{"compound": "interstitial O in the SiO2/Si(111) interface region", "system": "depth of 5.6 Å in amorphous SiO2 from interface 2, 2 Si neighbor(s) in charge state 0, 2 Si neighbor(s) in charge state -2", "method": "HISS", "remark": "one site in one model; a metastable level in HSE06; the defect moves or rebonds away from this site; its depth differs with its charge; the same calculation in HSE06 missed its lab check", "Fermi energy relative to the Si VBM at which charge states -1 and -2 are equally stable [eV]": 0.12}